Calculated properties

Formula, Case, Functional, Remark, Result
CsCl-type RhAl(110) / 4 atomic planes of rock-salt TiN(001) / CsCl-type RhAl(110) junction, "bottom-up layer order, 7:10:7 surface meshes in the common cell, largest strain 1%, in-plane misorientation of close-packed rows 9° between layers 1 and 2 and 9° between layers 2 and 3", r²SCAN, an idealized interface, net QTAIM charge per unit area of the lower RhAl -0.9 e/nm²; Q_Bader/A of the TiN 1.7 e/nm²; upper-RhAl net Bader charge per unit area -0.9 e/nm²
the CsCl-type RhAl(110) / Si-terminated fluorite NiSi2(111) junction, "listed from the bottom up, strained by up to 1.4%, each crystal's close-packed rows turned from the last one's by 9°", r²SCAN, an idealized interface, net QTAIM charge per unit area of the lower RhAl 0.9 e/nm²; upper-NiSi2 net Bader charge per unit area -0.9 e/nm²